## Pt8Ge3Si5 in Pm
PET-OMAD-S (machine-learned potential) results
frequency of the lowest Γ-point optical mode (negative values denote imaginary frequencies): 22.12 cm⁻¹

## ZrP5 in Cmcm
PBE+D3(BJ) results
frequency of the lowest Γ-point optical mode (negative values denote imaginary frequencies): 80.70 cm⁻¹

## W2Rh3Co3 in Amm2
SevenNet-l3i5 (machine-learned potential) results
frequency of the lowest Γ-point optical mode (negative values denote imaginary frequencies): -37.89 cm⁻¹

## wurtzite GaAs in P63mc
DFT (PBE) results
frequency of the lowest Γ-point optical mode (negative values denote imaginary frequencies): 50.52 cm⁻¹

## BiSbSTe2 in R3m
PET-OMat-S (machine-learned potential) results
frequency of the lowest Γ-point optical mode (negative values denote imaginary frequencies): -52.92 cm⁻¹

## LaYS3 in P3m1, +3.6% uniaxial strain along [0001]
DFT (PBE) results
frequency of the lowest Γ-point optical mode (negative values denote imaginary frequencies): 74.92 cm⁻¹
mean clamped-ion dielectric constant: 6.843

## A15 V3Si in Pm-3n, +1% biaxial strain in the (111) plane
DFT (r2SCAN) results
frequency of the lowest Γ-point optical mode (negative values denote imaginary frequencies): 116.1 cm⁻¹

## Ni4AuCuSn2 in Amm2
SevenNet-l3i5 (machine-learned potential) results
frequency of the lowest Γ-point optical mode (negative values denote imaginary frequencies): 56.97 cm⁻¹

## ordered In0.5Al0.5Sb in Pmn21
DFT (PBEsol) results
frequency of the lowest Γ-point optical mode (negative values denote imaginary frequencies): 28.19 cm⁻¹

## rhombohedral KNbO3 in R3m
DFT (PBE) results
frequency of the lowest Γ-point optical mode (negative values denote imaginary frequencies): 173.7 cm⁻¹

## Ga3AlB2N6 in Cm
PET-MAD-S 1.6+D3(BJ) (machine-learned potential) results
frequency of the lowest Γ-point optical mode (negative values denote imaginary frequencies): -72.16 cm⁻¹

## SnSi3Ge4 in P-43m, -2% biaxial strain in the (001) plane
MACE-MPA-0 (machine-learned potential) results
frequency of the lowest Γ-point optical mode (negative values denote imaginary frequencies): 78.60 cm⁻¹

## TiTaRu2 in P4/mmm, at 4 GPa
MACE-MPA-0 (machine-learned potential) results
frequency of the lowest Γ-point optical mode (negative values denote imaginary frequencies): 106.5 cm⁻¹

## BaCaSn2O6 in P4/mmm
rigid-ion Morse (force field) results
frequency of the lowest Γ-point optical mode (negative values denote imaginary frequencies): -42.34 cm⁻¹

## ordered W0.5Mo0.5O3, 2D slab
SevenNet-0 (machine-learned potential) results
frequency of the lowest Γ-point optical mode (negative values denote imaginary frequencies): 50.14 cm⁻¹

## LiBiO3 in R-3
DFT (PBEsol) results
frequency of the lowest Γ-point optical mode (negative values denote imaginary frequencies): 87.80 cm⁻¹
mean clamped-ion dielectric constant: 5.014
mean long-wavelength refractive index: 2.239

## ordered AlAs0.5Sb0.5 in P-4m2, on the lattice of Ga2AsSb
MACE-MPA-0 (machine-learned potential) results
frequency of the lowest Γ-point optical mode (negative values denote imaginary frequencies): 82.84 cm⁻¹

## hexagonal close-packed Nb
DFT (PBE) results
frequency of the lowest Γ-point optical mode (negative values denote imaginary frequencies): -72.27 cm⁻¹

## BeTeO4 in I-4
DFT (r2SCAN) results
frequency of the lowest Γ-point optical mode (negative values denote imaginary frequencies): 157.5 cm⁻¹

## Li2TaSbO6 in R-3
DFT (PBE) results
remark: doubtful
frequency of the lowest Γ-point optical mode (negative values denote imaginary frequencies): -89.76 cm⁻¹

## RuAl2 in I4/mmm, at 12 GPa
MACE-MPA-0 (machine-learned potential) results
frequency of the lowest Γ-point optical mode (negative values denote imaginary frequencies): 267.0 cm⁻¹

## TaNbP2 in Imm2, +1.6% biaxial strain in the (001) plane
SevenNet-l3i5 (machine-learned potential) results
frequency of the lowest Γ-point optical mode (negative values denote imaginary frequencies): 126.9 cm⁻¹

## InScO3 in P63/mmc, on the lattice of InGaO3
MACE-MPA-0+D3(BJ) (machine-learned potential) results
frequency of the lowest Γ-point optical mode (negative values denote imaginary frequencies): 68.36 cm⁻¹

## ordered Sc0.8In0.2N in R-3m
PET-MAD-S 1.6 (machine-learned potential) results
frequency of the lowest Γ-point optical mode (negative values denote imaginary frequencies): 106.2 cm⁻¹